Compound & Space group & System & Method & Remark & Result \\
\hline
the gas-phase reaction CH3C(NH)NH2 → CH2C(NH)NH2 + H & - & - & PBE0-D3(BJ) & not checked against measurements & enthalpy of reaction at 298 K 385.4 kJ mol⁻¹; ΔS$_{reaction}$ (T = 298 K, P = 1 bar) 112 J/(mol K) \\
IGZO & P2/m & Se$_{O}$, Ga and Zn ordered in rows, charge +3, spin 1/2, on the O site with 1 Ga and 3 In at a mean 2.15 Å, about C1 symmetry, nucleus: In with 6 O at 2.15 to 2.27 Å, 3.2 Å from the atom with the most spin & r²SCAN on HSE06 geometries & this charge is never the stable one & ¹¹⁵In nuclear quadrupole coupling constant 187 MHz; Voronoi spin population of the atom -0.003 electrons \\
the gas-phase dissociative ionization e⁻ + InHCl → InH⁺ + Cl + 2 e⁻ & - & - & r²SCAN-D4//ωB97X-D3(BJ) & not checked against measurements & thermochemical threshold E$_{th}$(0 K) 10.81 eV \\
aqueous cleavage of the Si-O bond of SiF3-OPO(OH)2 (a cluster model of phosphosilicate glass) by F⁻ & - & 1 M etchant, 3 more waters treated explicitly, associative channel & r²SCAN-D4/SMD//B3LYP-D4 & this method missed its lab check & ΔG of the reactant complex vs. separated reactants (25 °C) -36.1 kJ mol⁻¹; Gibbs free energy of the first intermediate (adduct) relative to the separated reactants at 25 °C -59.9 kJ mol⁻¹; TS2 free energy referenced to the free reactants (H-transfer step, T = 25 °C) -44.2 kJ mol⁻¹; relative free energy at 25 °C of the adduct formed as the second intermediate, with the sum of the isolated reactants set to zero -65.1 kJ mol⁻¹; free energy of the third transition state (Si–F bond forming, hydrogen transfer) with respect to the isolated reactants at 25 °C -51.5 kJ mol⁻¹; Int3 adduct free energy vs. free reactants (25 °C) -79.6 kJ mol⁻¹ \\
scission of surface-bound Ni(CH$_{2}$CHCH$_{2}$)$_{2}$ into surface-bound Ni(CH$_{2}$CHCH$_{2}$) and CH$_{2}$CHCH$_{2}$ on the Ni/Si termination of NiSi(111) & - & - & rev-vdW-DF2 & - & d$_{TS}$(Ni-C), breaking bond 2.45 Å; abs(ν$_{imag}$) at the TS, rigid slab 201 cm⁻¹; net adsorbate charge at the transition state from Bader analysis -1.58 e; zero-point energy contribution to the forward activation barrier -0.06 eV \\
splitting of surface-bound HCOOH into surface-bound COOH and one H adatom on Mo(110) with C6H5C2H5 preadsorbed at an areal density of 1.7 nm⁻² & - & 1.75 nm² cell, PhEt: ethylbenzene & harmonic transition-state theory on RPBE//rev-vdW-DF2 & the barrier may be too high, as the path starts above the reactants' lowest state; the search may have missed a lower arrangement of the layer; any barrier to entering the layer is left out & common logarithm of the reaction probability per surface collision from the gas phase at 300 °C, layer blocking not included -1.6 \\
cubic diamond (carbon) & - & La$_{C}$ & r²SCAN with HSE06 band edges & this method missed its lab check & lower limit of the stable charge states -1 e \\
pair of neutral Co and Hf atoms in vacuum & - & pair energy minus the sum of the isolated-atom energies, lowest state found & scalar-relativistic r²SCAN & not checked against measurements & interatomic potential at 0.3 Å 10607.1 eV; interatomic potential at 0.35 Å 7015.5 eV; interatomic potential at 0.4 Å 4725.1 eV; interatomic potential at 0.45 Å 3275.0 eV; interatomic potential at 0.5 Å 2334.8 eV; interatomic potential at 0.6 Å 1248.9 eV \\
Σ33 (441)[1-10] symmetric tilt grain boundary in rock-salt MgO & - & - & r2SCAN meta-GGA & not checked against measurements & W$_{sep}$ (to plain, relaxed crystal faces) 3.87 J/m²; perfect-crystal cleavage energy for the planes of the boundary 6.12 J/m² \\
electron-attachment-induced CO loss from gas-phase RhI(CO)$_{3}$ giving RhI(CO)$_{2}$⁻ & - & - & CCSD(T)//ωB97X-D3(BJ) & not checked against measurements & thermochemical threshold E$_{th}$(0 K) -1.01 eV \\
pristine p(2×2)-reconstructed Si(100) with buckled dimers & - & Ga atom (bonded to 3 C, and to Si of the surface) of intact adsorbed GaMe3, surface coverage 0.85 nm⁻² & r²SCAN on r²SCAN+rVV10 geometries & at best metastable, as a reacted form is lower & Bader charge on Ga in the ground state 1.15 e; final-state partial charge on Ga from Bader analysis, including the charge of the core hole 1.32 e; Bader electrons gained by the adsorbate upon core-hole creation (overestimates the charge transfer) 0.37 \\
gas-phase ion-pair formation e⁻ + GeCl4(py) → GeCl4⁻ + pyridine⁺ + e⁻ & - & py: pyridine & r²SCAN-D4//ωB97X-D3(BJ) & not checked against measurements & thermochemical threshold E$_{th}$(0 K) 6.92 eV \\